Within r2SCAN meta-GGA, Bi$_2$Na$_2$OSc$_2$ [I4/mmm, #139] is found to have a formation energy of -1.4 eV per atom.

AuPd$_6$V$_2$ [C2/m, #12] was studied in r2SCAN meta-GGA, where its shear modulus equals 68.4 GPa, its Young's modulus equals 181 GPa, its Poisson ratio equals 0.33, its density equals 11.6 g/cm³, its hydrostatic bulk modulus equals 173 GPa and its universal anisotropy index equals 1.1.

AgCr$_4$MnSe$_8$ [F$\bar{4}$3m, #216] was studied in r2SCAN meta-GGA, where its log moment slope with log volume equals 0.46 and its hydrostatic bulk modulus equals 73.1 GPa.

Within r2SCAN meta-GGA, YAgAu2 [Pmmn] is found to have a shear modulus of 19.2 GPa, a Young's modulus of 54.1 GPa, a Poisson ratio of 0.41, a density of 12.3 g/cm³, a hydrostatic bulk modulus of 99.0 GPa and a universal anisotropy index of 4.7.